Computed values

formula  symmetry  system  method  remark  electron affinity χ [eV]
AuK3Sn4  Pmmn, #59  (010) surface, outermost layer K, subsurface Sn, from the bulk band edges  r2SCAN  The ionisation energy lies outside the usual range, so it may be wrong  1.08